Calculations on Tl5AgBr2Cl4 (#38) with r2SCAN+rVV10 yield a heat of formation of -0.96 eV per atom.
With r²SCAN, we obtain for Ba6Pd2O (#15) a heat of formation of -0.87 eV per atom.
Calculations on Rh2FeIn (P4/mmm) with r²SCAN yield a heat of formation of -0.33 eV per atom.
Calculations on Al2PuCmO6 (Cm) with r²SCAN yield a heat of formation of -3.45 eV per atom.
Calculations on La3Pd4Ga2 (#12) with r²SCAN yield a heat of formation of -0.87 eV per atom.
With r²SCAN, we obtain for K2Zr6O13 (C2/m) a heat of formation of -3.43 eV per atom.
With r²SCAN, we obtain for Ti3Fe8Al (#156) a heat of formation of -0.20 eV per atom.
Calculations on Y4CuIn (#15) with r²SCAN yield a heat of formation of -0.24 eV per atom.
Calculations on C16H16O4S (#2) with r2SCAN+rVV10 yield a heat of formation of -0.22 eV per atom.
With r²SCAN, we obtain for CaAg6In6 (#71) a heat of formation of -0.19 eV per atom.
Calculations on Li2CuScO4 (I-4m2) with r²SCAN yield a heat of formation of -2.22 eV per atom.
Calculations on PdCrTeO6 (#102) with r²SCAN yield a heat of formation of -1.25 eV per atom.
With r²SCAN, we obtain for Ba3Au2Zn3 (#63) a heat of formation of -0.48 eV per atom.
With r2SCAN+rVV10, we obtain for Cs3LiTh3Te8 (R-3m) a heat of formation of -1.39 eV per atom.
With r²SCAN, we obtain for YPt9In2 (#123) a heat of formation of -0.64 eV per atom.
With r2SCAN+rVV10, we obtain for Y3BiSe2 (#164) a heat of formation of -1.72 eV per atom.
Calculations on Nb6VRh (I4/mmm) with r²SCAN yield a heat of formation of -0.13 eV per atom.
Calculations on NiGeAs (#31) with r²SCAN yield a heat of formation of -0.19 eV per atom.
Calculations on Cs2HgNpBr6 (#59) with r2SCAN+U yield a heat of formation of -1.66 eV per atom.
With r²SCAN, we obtain for MgCrRh4Ga2 (#123) a heat of formation of -0.63 eV per atom.
With r²SCAN, we obtain for CuAlSe2 (R3m) a heat of formation of -0.66 eV per atom.
With r²SCAN, we obtain for MoNi2Ru (#119) a heat of formation of -0.01 eV per atom.
Calculations on LaY3Rh4 (#166) with r²SCAN yield a heat of formation of -0.80 eV per atom.
With r2SCAN+rVV10, we obtain for K3YAs2S8 (#15) a heat of formation of -1.08 eV per atom.
Calculations on BaMgAg2Zn2 (#164) with r²SCAN yield a heat of formation of -0.22 eV per atom.
Calculations on YPd5Ga2 (#139) with r²SCAN yield a heat of formation of -0.79 eV per atom.
With r²SCAN, we obtain for Mg2Ir3Sn (#164) a heat of formation of -0.43 eV per atom.
Calculations on MgSnI4 (#12) with r2SCAN+rVV10 yield a heat of formation of -0.86 eV per atom.
Calculations on C2H10Cl2N2Pt (#128) with r2SCAN+rVV10 yield a heat of formation of -0.39 eV per atom.
With r2SCAN+rVV10, we obtain for Y2SnS4 (#227) a heat of formation of -1.79 eV per atom.
With r²SCAN, we obtain for Mg6CrS8 (#225) a heat of formation of -1.45 eV per atom.
Calculations on PdAu2Sn3 (R-3c) with r²SCAN yield a heat of formation of -0.25 eV per atom.